DFT results

HSE06@PBE run on kappa-alumina, +4.5% shear strain between [001] and [010] finished: computed minimum direct band gap = 6.688 eV [observed: unstrained Al2O3 (α, R-3c): band gap 8.7 eV (single crystal)]